[DFT-r2SCAN] lanthanum platinum arsenide (La2Pt6As) (space group C2/m): imaginary part of the interband dielectric function at 3 eV = 13, imaginary part of the interband dielectric function at 5 eV = 9.9
[r2SCAN shifted to the HSE06 gap] lanthanum magnesium titanium oxide (La10MgTi7O30) (space group P3): photon energy hν at the 1 per micron onset of direct absorption = 4.49 eV, calculated optical absorption onset relative to E_g = 0.68 eV, photon energy hν at the 10 per micron onset of direct absorption = 4.85 eV, α_direct at λ = 589 nm = 0.00 per μm, maximum theoretical PV efficiency for a 0.5-micrometer-thick absorber (direct absorption only) = 0.0 %
[r2SCAN+rVV10] Rb2NpCl8 (space group P-1): ΔE to next VB (same spin) = 0.04 eV, energy spacing ΔE between the α- and β-spin valence-band tops = 0.97 eV
[r2SCAN+rVV10] lanthanum yttrium antimonide (La3Y2Sb3) (space group P6_3/mcm): atomic volume = 30.6 Å³/atom
[DFT-r2SCAN] MgSr2Si2O7 (space group P2_1/c): hole eff. mass (10° from c) = 3.7 m_e, m*_h,b = 5.6 m_e, hole eff. mass (10° from bc-plane normal) = 18 m_e
[DFT-r2SCAN] ordered Hf0.5Zr0.5Ga (space group I4_1md) (remark: metallic, and in good metals electrons carry most of the heat): B/G = 1.51, longitudinal acoustic velocity = 5.17 km s⁻¹, shear sound velocity = 3.07 km s⁻¹, average sound velocity = 3.40 km s⁻¹, θ_D = 380 K, minimum lattice contribution to the thermal conductivity = 0.89 W/m·K
[r2SCAN+rVV10] Ba2SeICl (space group P3m1): electron mass m* in the basal (ab) plane = 0.82 m_e, m_e* along c = 0.40 m_e
[DFT-r2SCAN] Pd6Cu2Ge (space group C2/m): shortest Pd–Ge distance = 2.49 Å, shortest Pd–Cu distance = 2.56 Å
[r2SCAN+rVV10 shifted to the HSE06 gap] C11H11ClFeSi (space group Cc): refractive index at 589 nm in a direction 30° from the a axis = 1.75, refractive index n along [010] at λ = 589 nm = 1.78, refractive index n for 589 nm light polarised at 35° to the c axis = 1.82
[r2SCAN+rVV10] lanthanum magnesium antimonide (LaMg2Sb2) (space group P-3m1): volume-normalized absorption cross section of a small nanosphere in water (400–700 nm) = 8.6 μm²/μm³, volume-normalized absorption cross section of a small nanosphere in water (700–1350 nm) = 9.4 μm²/μm³
[DFT-r2SCAN] Mn2NiPd9 (space group P4/mmm): net magnetization = 1.01 μB/atom
[DFT-r2SCAN] Ba3Ag4In4 (space group Immm): G-modulus = 12.6 GPa, Young's modulus = 34.2 GPa, Poisson ratio = 0.36, mass density = 6.56 g/cm^3, modulus of hydrostatic compression = 38.2 GPa, Ranganathan–Ostoja-Starzewski anisotropy index = 0.57
[r2SCAN+U] MgVO5P (space group P-1): enthalpy of formation = -2.73 eV per atom
[DFT-r2SCAN] zirconium ruthenium silicide (Zr2RuSi2) (space group C2/m): resistivity–mean free path product along the worst axis = 33.1 ×10⁻¹⁶ Ω m²
[DFT-r2SCAN] Zr2Co2Zn (space group Immm): minimum Co–Co interatomic distance = 2.24 Å, shortest Co–Zn distance = 2.52 Å, shortest Zr–Co distance = 2.61 Å
[r2SCAN+rVV10] potassium ytterbium magnesium arsenide (K2YbMgAs2) (space group P-4m2): As 4s-band center vs. VBM (occupied states) = -10.90 eV, n(As 4p) per atom summed over filled states = 4.4, As 4p-band center vs. VBM (occupied states) = -2.75 eV
[DFT-HSE06] MgGe2Br6 (space group C2/m): calculated VBM–CBM gap = 3.29 eV
[r2SCAN+rVV10] ordered Ba0.5Ca0.5Se (space group P4/nmm): n(Ba 5p) per atom summed over filled states = 6.0, Ba 5p-band center vs. VBM (occupied states) = -11.81 eV, n(Se 4p) per atom summed over filled states = 5.4, Se 4p-band center vs. VBM (occupied states) = -1.13 eV
[DFT-r2SCAN] zinc scandium oxide (Zn2Sc2O5) (space group R3m): n(Zn 3d) per atom summed over filled states = 9.9, Zn 3d-band center vs. VBM (occupied states) = -4.25 eV, n(Sc 3d) per atom summed over filled states = 1.2, Sc 3d-band center vs. VBM (occupied states) = -3.10 eV, n(O 2p) per atom summed over filled states = 5.1, O 2p-band center vs. VBM (occupied states) = -2.44 eV
[r2SCAN+rVV10] C28H32N2Si2 (space group P-1): m_e* at 19° from [1−10] = 0.87 m_e, m_e* at 12° from [011] = 3.4 m_e, m_e* at 20° from [110] = 22 m_e
[DFT-r2SCAN] Ta4GeB (space group P4/mcc): DOS at the Fermi level = 0.35 per eV per atom
[DFT-r2SCAN] AgZrF6 (space group P-1): B_0 = 14 GPa
[r2SCAN+rVV10] C29H28O4 (space group I-4): calculated VBM–CBM gap = 3.98 eV
[DFT-r2SCAN] bismuth scandium niobium oxide (BiSc2NbO8) (space group Cmmm): electron density-of-states effective mass = 0.67 m_e, effective density of states in the conduction band at 300 K = 1.4e+19 cm^-3, energy offset of the second conduction band from the first = 2.90 eV, m_h = 2.0 m_e, effective hole mass for density of states calculations = 1.9 m_e, effective density of states in the valence band at 300 K = 6.6e+19 cm^-3
[DFT-r2SCAN] LaRuZn2 intermetallic (space group C2/c): L* value = 80, color coordinate a* = 0.00, b* value = 3, chroma (C*_ab) = 3
[DFT-HSE06] lithium americium nitride (Li2AmN2) (space group P-3m1): calculated energy gap for one spin direction = 4.63 eV
[r2SCAN+U+rVV10] lithium manganese iodide (LiMnI3) (space group C2/m): CBM effective mass = 3.40 m_e
[r2SCAN+U shifted to the HSE06 gap] Sr2MnSi2O7 (space group P-421m): long-wavelength refractive index = 1.66, electronic contribution to the dielectric constant = 2.77, n(589 nm) = 1.68, long-wavelength Δn = 0.002, birefringence (λ = 589 nm) = 0.003, Abbe number = 58
[DFT-r2SCAN] lithium uranium zirconium oxide (Li2UZrO6) (space group R3): ΔE_hull = 48 meV per atom, cohesive energy = 6.25 eV per atom, mass density = 6.18 g/cm^3, formation energy per atom including spin-orbit coupling = -3.146 eV per atom
[DFT-r2SCAN] Sc6Ir5Pt (space group Cmmm): resistivity–mean free path product along the worst axis = 31.7 ×10⁻¹⁶ Ω m², spin polarization of the current = 21 %
[r2SCAN+rVV10] SrLaRh intermetallic (space group R-3m): wavelength of the dip in reflectivity = 600 nm, reflectivity at the dip = 42 %
[DFT-r2SCAN] AlCu2Se2S (space group Cc): S 3p-band center vs. E_F (occupied states) = -3.83 eV